{"formula": "ScNb₂CN₂", "sg": "P3̄m1", "xc": "r2SCAN", "net magnetization [μB per atom]": 0.00}
{"formula": "BeAlSiO₃N", "sg": "P2₁/m", "xc": "DD-r²SCANH", "excess of the smallest direct bandgap over the fundamental bandgap at the DD-r2SCANH level [eV]": 0.28}
{"formula": "ZnSi2Te", "sg": "R3m", "xc": "r²SCAN+rVV10", "mass density [g/cm3]": 4.36, "formation energy ΔE_cp relative to the most competing phases [meV per atom]": 195, "E_coh [eV per atom]": 3.53}
{"formula": "Cd₂Ni₃TeO₈", "sg": "P4₃32", "xc": "r²SCAN+U", "B_0 [GPa]": 152}
{"formula": "Sr3MoO6", "sg": "P21/c", "xc": "r2SCAN", "V/N [Å³/atom]": 14.2}
{"formula": "Hg₂In₄O₂SeS₄Cl₂", "sg": "Pm", "xc": "r²SCAN+rVV10", "V/N [Å³/atom]": 23.5}
{"formula": "thorium silicate", "sg": "I4₁/amd", "xc": "r2SCAN", "theoretical band gap [eV]": 5.62}
{"formula": "Cd2InSn", "sg": "P4/mmm", "xc": "r2SCAN", "V/N [Å³/atom]": 24.4}